First-principles data

Calculations on rhodium (Rh) (space group Fm3̄m) (in shear on (110) along [001], other stresses relaxed) with r²SCAN (remark: run without spin, though a magnetic state lies lower at the highest stress; past the first instability in r2SCAN) yield a smallest rhodium–rhodium separation at maximum stress between atoms that were neighbours at zero strain of 2.51 Å and a largest separation of initially neighboring rhodium atoms at the highest stress reached of 3.05 Å.